We ran TASK on Y6WO12 in R-3, No. 148 and found that its hole mass (harmonic mean over directions) is 2.226 m_e. We ran r2SCAN on bismuth dioxide (BiO2) in C2/c, No. 15 (+3% biaxial strain in the (100) plane) (remark: doubtful) and found that its hole mass (harmonic mean over directions) is 2.187 m_e. When Al3N2As in Cmc21, No. 36 is calculated with GLLB-SC, the hole mass (harmonic mean over directions) is 1.023 m_e. We ran optB88-vdW on C10H5ClO3 in P-1, No. 2 (at 2 GPa) (remark: doubtful) and found that its hole mass (harmonic mean over directions) is 7.538 m_e. When Cs2PbTe2 in Ibam, No. 72 (+2.4% biaxial strain in the (001) plane, other dimensions held) is calculated with HSE06 (remark: doubtful), the hole mass (harmonic mean over directions) is 4.705 m_e. When C10H22MgN4O16P4 in P-1, No. 2 (at 2 GPa) is calculated with r²SCAN+D3(BJ), the hole mass (harmonic mean over directions) is 3.379 m_e. We ran PBEsol on Ga4Al3P4As3 in R3m, No. 160 and found that its hole mass (harmonic mean over directions) is 0.234 m_e. We ran LDA on Pb4H6Cl10Si4 in P-1, No. 2 (-2.4% uniaxial strain along [100]) (remark: doubtful) and found that its hole mass (harmonic mean over directions) is 4.599 m_e. We ran rVV10 on C4H8N2S2 in C2/c, No. 15 and found that its hole mass (harmonic mean over directions) is 2.884 m_e. We ran mBJ on PbMgAsO4F in C2/c, No. 15 and found that its hole mass (harmonic mean over directions) is 2.259 m_e. We ran r2SCAN on LaSnO2Br in I4mm, No. 107 and found that its hole mass (harmonic mean over directions) is 1.519 m_e, its shear modulus (Hill average) is 24.72 GPa, its Young's modulus (Hill average) is 58.18 GPa, its elastic constant C11 is 109.3 GPa and its elastic constant C12 is 51.06 GPa. We ran PBEsol on a 2D form of ordered In0.5Ga0.5S0.5Se0.5 (-0.75% biaxial strain in its plane) and found that its hole mass (harmonic mean over directions) is 0.747 m_e, its energy relative to the unstrained cell is 0.992 meV/atom and its mean in-plane stress, positive in tension is -0.328 N/m. We ran PBEsol on silver dicyanamide (AgC2N3) in Pnma, No. 62 (at 6 GPa) and found that its hole mass (harmonic mean over directions) is 1.619 m_e. We ran rMS-RPBEl on Ba2PdTe in R-3m, No. 166 and found that its hole mass (harmonic mean over directions) is 0.275 m_e. We ran r2SCAN on Ag3GeF7 in R3m, No. 160 (-1.5% uniaxial strain along [11-20]) (remark: doubtful) and found that its hole mass (harmonic mean over directions) is 5.079 m_e. We ran rVV10 on C4H15B11Br6Pb in P-1, No. 2 (remark: doubtful) and found that its hole mass (harmonic mean over directions) is 4.080 m_e. We ran rev-vdW-DF2 on C5N4 in R3c (at 1 GPa) (remark: doubtful) and found that its hole mass (harmonic mean over directions) is 2.800 m_e. When ZrSiC2 in P3m1, No. 156 (+1.5% biaxial strain in the (0001) plane) is calculated with revTPSS, the hole mass (harmonic mean over directions) is 0.388 m_e. We ran HSE06 on β-cristobalite silica in I-42d, No. 122 (remark: doubtful: two programs disagree under PBEsol) and found that its hole mass (harmonic mean over directions) is 2.501 m_e. When ordered In0.875Ga0.125Se0.5S0.5 in P3m1, No. 156 (+1.5% uniaxial strain along [0001], other dimensions held) is calculated with rev-vdW-DF2, the hole mass (harmonic mean over directions) is 0.226 m_e, the energy relative to the unstrained cell is 0.528 meV/atom and the uniaxial stress, positive in tension is 0.461 GPa. When ZrTi2Pt3Si3 in P3m1, No. 156 (+2% biaxial strain in the (0001) plane, other dimensions held) is calculated with r2SCAN, the hole mass (harmonic mean over directions) is 0.612 m_e, the energy relative to the unstrained cell is 16.67 meV/atom and the mean in-plane stress, positive in tension is 7.418 GPa. When B4P3As in R3m, No. 160 is calculated with r2SCAN, the hole mass (harmonic mean over directions) is 0.260 m_e. When elpasolite Cs2NaYBr6 in Fm-3m, No. 225 (+0.8% biaxial strain in the (001) plane) is calculated with BLYP (remark: doubtful), the hole mass (harmonic mean over directions) is 1.579 m_e. We ran LDA on C5H8Te3 in C2/c (at 6 GPa) and found that its hole mass (harmonic mean over directions) is 0.285 m_e. When elpasolite cesium silver bismuth bromide (+1.2% biaxial strain in the (001) plane) is calculated with LDA, the hole mass (harmonic mean over directions) is 0.306 m_e, the energy relative to the unstrained cell is 2.095 meV/atom and the mean in-plane stress, positive in tension is 0.788 GPa. We ran r²SCAN+D3(BJ) on C12H16NiO2S8 in P-1, No. 2 (remark: doubtful) and found that its hole mass (harmonic mean over directions) is 1.619 m_e. When RbCrSe2O8 in P-3, No. 147 is calculated with HSE06 (remark: doubtful), the hole mass (harmonic mean over directions) is 6.071 m_e. When C3Br3N3 in C2/c, No. 15 is calculated with rVV10 (remark: doubtful), the hole mass (harmonic mean over directions) is 1.833 m_e. We ran r2SCAN on ordered Cd0.75Mg0.25S0.5Te0.5 in Pmm2, No. 25 (+1.6% biaxial strain in the (100) plane) (remark: doubtful) and found that its hole mass (harmonic mean over directions) is 0.352 m_e. We ran WC on bismuth antimonate (BiSbO4) in Cmc21, No. 36 and found that its hole mass (harmonic mean over directions) is 1.819 m_e. When aluminum monoxide (AlO) in Imm2, No. 44 (-3% biaxial strain in the (010) plane, other dimensions held) is calculated with r2SCAN, the hole mass (harmonic mean over directions) is 1.153 m_e, the energy relative to the unstrained cell is 27.46 meV/atom and the mean in-plane stress, positive in tension is -10.35 GPa. We ran r2SCAN on ordered Mg0.125Cd0.5Zn0.375S in P3m1, No. 156 (+1.6% uniaxial strain along [0001], other dimensions held) and found that its hole mass (harmonic mean over directions) is 0.557 m_e, its energy relative to the unstrained cell is 1.909 meV/atom and its uniaxial stress, positive in tension is 1.871 GPa.